{"compound": "Ag7Au2", "space_group": "P-62m", "method": "PBEsol", "compression modulus [GPa]": 127}
{"compound": "Sc5GeSe2S3", "space_group": "C2/m", "method": "PBEsol", "compression modulus [GPa]": 79}
{"compound": "AlRbSe2", "space_group": "C2/c", "method": "PET-MAD-S 1.6+D3(BJ) (machine-learned potential)", "compression modulus [GPa]": 18}
{"compound": "HfSi8Zr3", "space_group": "Cm", "method": "PBEsol", "compression modulus [GPa]": 136}
{"compound": "WC-type VN", "space_group": "P-6m2", "method": "HSE06", "compression modulus [GPa]": 385, "expt.": "VN (B1, Fm-3m): bulk modulus = 268 GPa (film on MgO substrate, may not reflect bulk value)"}
{"compound": "CoP2SrV", "space_group": "I-4m2", "method": "MACE-MPA-0 (machine-learned potential)", "compression modulus [GPa]": 70}
{"compound": "HgSe2TeZn2", "space_group": "P3m1", "method": "MACE-MPA-0 (machine-learned potential)", "compression modulus [GPa]": 45}
{"compound": "zinc molybdate", "space_group": "C2/c", "method": "rVV10", "compression modulus [GPa]": 60}